Formula; Space group; System; Method; Remark; Result; expt.
InBP2; P3m1; -; PBEsol+D3(BJ); -; density of states within about 0.4 eV of the Fermi level 0.379 states/eV per atom; -
MgZnSc4O8; F-43m; -; rigid-ion Morse (force field); -; "shear modulus (Hill average) 72.80 GPa; Young's modulus (Hill average) 190.1 GPa; elastic constant C11 241.8 GPa; elastic constant C12 123.5 GPa; elastic constant C44 83.64 GPa; Poisson's ratio (Hill average) 0.305"; -
NiCu9; P-6m2; -1% [11-20] uniaxial strain; GGA-PBEsol; -; "density of states within about 0.2 eV of the Fermi level 0.402 states/eV per atom; largest spin moment on one atom 0.048 μB; uniaxial stress, positive in tension -2.339 GPa"; -
Mg2ZrTiO6; P4/mmm; -; r²SCAN+rVV10; -; formation energy -2.75 eV/atom; -
Hg2Ca2AsSb; P4mm; -; r²SCAN; doubtful: it includes the strain energy of another functional's geometry; formation energy -0.63 eV/atom; -
WMoS2Se2; P-6m2; -; LDA; -; volume 18.3 Å³/atom; -
cubic GeTe; Fm-3m; -; GGA-PBEsol; -; "density 6.460 g/cm³; mean distance to the nearest neighbour 2.952 Å; lattice constant a 5.905 Å; mean distance from the Ge site to its 6 nearest neighbours 2.952 Å"; density = 6.14 g/cm³ (halite), a = 5.996 Å (rock salt)
AuScO2; P63/mmc; +3% biaxial strain in the (0001) plane, other dimensions held; revPBE; -; "hole mass (harmonic mean over directions) 0.991 m_e; energy relative to the unstrained cell 19.42 meV/atom; mean in-plane stress, positive in tension 6.662 GPa"; -
VGe2Sb; R3m; (0001) in-plane biaxial strain of +1.2%; GGA-PBEsol; -; "lattice constant a 3.679 Å; lattice constant c 19.92 Å; density 6.784 g/cm³; mean distance to the nearest neighbour 2.583 Å; shortest distance from V to its first shell of neighbours 2.530 Å; longest distance from V to its first shell of neighbours 2.799 Å"; -
Ga5AlBi6; P3m1; -; PET-OMAD-S (machine-learned potential); -; "shear modulus (Hill average) 17.65 GPa; Young's modulus (Hill average) 45.91 GPa; elastic constant C11 64.02 GPa; elastic constant C12 30.35 GPa; elastic constant C13 20.72 GPa; elastic constant C33 74.01 GPa"; -
Si5C4Ge; R3m; at 8 GPa; GFN1-xTB (tight binding); -; computed band gap 0.00 eV; -
VWSe4; -; 2D sheet; GGA-PBEsol; -; "density of states within about 0.2 eV of the Fermi level 0.551 states/eV per atom; spin polarisation near the Fermi level -8.17 %; largest spin moment on one atom 0.503 μB"; -